Formula  Space group  Method  Result
rhombohedral Ti3Nb3Sn2 intermetallic  R32  r2SCAN  average Bader volume of Ti 12.3 Å^3; average Bader volume of Nb 19.7 Å^3; average Bader volume of Sn 25.2 Å^3
tetragonal La2NiGa10 intermetallic  I4/mmm  r2SCAN  density of states at the Fermi level 0.23 per eV per atom
monoclinic lanthanum titanium niobium oxide (LaTiNbO6)  C2  r2SCAN  elastic constant C11 182 GPa; elastic constant C12 73.6 GPa; elastic constant C13 99.8 GPa; elastic constant C22 221 GPa; elastic constant C23 128 GPa; elastic constant C33 230 GPa
tetragonal barium silver arsenide (BaAg6As2)  P4/mmm  r2SCAN  imaginary part of the dielectric constant due to interband transitions at 0.5 eV 14; imaginary part of the dielectric constant due to interband transitions at 0.75 eV 19; imaginary part of the dielectric constant due to interband transitions at 1 eV 21; imaginary part of the dielectric constant due to interband transitions at 1.25 eV 25; imaginary part of the dielectric constant due to interband transitions at 1.5 eV 15; imaginary part of the dielectric constant due to interband transitions at 2 eV 8.3